First-principles data

With r2SCAN+rVV10, we obtain for Mo$_{3}$WTe$_{8}$ [Imm2, No. 44] (P = 6 GPa) (remark: doubtful) a m$_{e}$* of 0.41 m_e.
With PBEsol, we obtain for LaScO$_{3}$ (lanthanum scandate) [P3m1, No. 156] a m$_{e}$* of 1.01 m_e.
Calculations on SrLi$_{4}$Se$_{2}$Br$_{2}$ [P4/mmm, No. 123] (-1.5% uniaxial strain parallel to [110]) with PW91 yield a m$_{e}$* of 0.61 m_e.
Calculations on In$_{3}$Se$_{2}$S [Cm, No. 8] (ε$_{biax}$ = +2% in the (100) plane) with LDA (remark: doubtful: the gap is so narrow that the bands may be inverted) yield a m$_{e}$* of 0.07 m_e.
Calculations on GaAl7P8 [Pm] (+2% uniaxial strain along [010]) with LDA yield a m$_{e}$* of 0.31 m_e.
With PW91, we obtain for ZrHf$_{2}$O$_{6}$ [P-3m1, No. 164] a m$_{e}$* of 1.03 m_e.
Calculations on CuGaCl4 [C2/m] with LDA yield a m$_{e}$* of 0.56 m_e.
With SCAN, we obtain for o-hafnium oxide [Pca2$_{1}$, No. 29] (ε$_{biax}$ = +1% in the (001) plane) a m$_{e}$* of 1.94 m_e.
Calculations on Ti3GeO8 [Cm] (-3% biaxial strain in the (100) plane) with revPBE (remark: doubtful) yield a m$_{e}$* of 0.97 m_e.
With LDA, we obtain for spinel Sn3N4 [Fd-3m] (at 6 GPa) a m$_{e}$* of 0.14 m_e.
With PBEsol, we obtain for GaInO$_{3}$ [R3c, No. 161] (shear strain of +1.8% between the [1-100] and [11-20] directions) a m$_{e}$* of 0.18 m_e.
With PBE, we obtain for AsP$_{4}$TaO$_{10}$ [Pc, No. 7] a m$_{e}$* of 1.60 m_e.
With PBE, we obtain for ZrHfSr$_{2}$O$_{6}$ [P4/mmm, No. 123] a m$_{e}$* of 0.49 m_e.
Calculations on NaSbO3 [R3c] with LDA yield a m$_{e}$* of 0.50 m_e.
Calculations on 3R-copper indium oxide (ε$_{biax}$ = +1% in the (10-10) plane) with LDA yield a m$_{e}$* of 0.45 m_e.
Calculations on brannerite-type cadmium metavanadate (ε$_{biax}$ = +2% in the (010) plane) with PBEsol (remark: doubtful) yield a m$_{e}$* of 1.68 m_e.
Calculations on Al$_{6}$GaScN$_{8}$ [Pm, No. 6] with PBEsol yield a m$_{e}$* of 0.30 m_e.
With rev-vdW-DF2, we obtain for Pb$_{3}$AsPO$_{8}$ [R3m, No. 160] a m$_{e}$* of 0.61 m_e.
Calculations on Li2Al2SiGe3O12 [P1] with rSCAN yield a m$_{e}$* of 0.45 m_e.
Calculations on Zn$_{6}$Cd$_{2}$S$_{7}$Se [Cm, No. 8] (ε$_{biax}$ = +0.75% in the (010) plane) with PBEsol yield a m$_{e}$* of 0.14 m_e.
With PBE, we obtain for AlB5P6 [Cm] a m$_{e}$* of 0.32 m_e.
Calculations on PbZrSr$_{2}$O$_{6}$ [P4/mmm, No. 123] with PBE yield a m$_{e}$* of 0.21 m_e.
With LDA, we obtain for HfGeO4 [Cmmm] a m$_{e}$* of 0.35 m_e.
With LDA, we obtain for YIn$_{5}$N$_{6}$ [P31m, No. 157] a m$_{e}$* of 0.09 m_e.